Computed values

r2SCAN+U and HSE06 run on CsFe(SO₄)₂ [P3̄, #147] finished: maximum polar-mode LO frequency ω_LO = 1267 cm^-1
r²SCAN run on BaWTeO₅F₂ [P2₁/c, #14] finished: maximum polar-mode LO frequency ω_LO = 939 cm^-1
r2SCAN and r2SCAN+rVV10 run on Sr₆N₂Te₃ [I4/mmm, #139] finished: maximum polar-mode LO frequency ω_LO = 473 cm^-1
r2SCAN and r2SCAN+rVV10 run on ordered Cd₀.₅Zn₀.₅Se [Pmn2₁, #31] finished: maximum polar-mode LO frequency ω_LO = 237 cm^-1